Simulation summary

According to r2SCAN+rVV10, a vacuum-separated Hf0.5Zr0.5O2 (010) slab containing 6 cation planes and constructed from the non-centrosymmetric orthorhombic structure (space group Pca2_1) (polar axis c, Hf and Zr in alternate planes, 2×1 cell, bare, doped with 1 Ge for Hf per 53 Å² cell, dopants in the outermost cation layer) (remark: not checked against measurements) has an E_sol (from rutile GeO2, releasing m-HfO2) of -0.301 eV per Ge and a vacuum-level offset of the doped film minus that of the undoped film (dopant-side face relative to the opposite face) of -0.25 eV.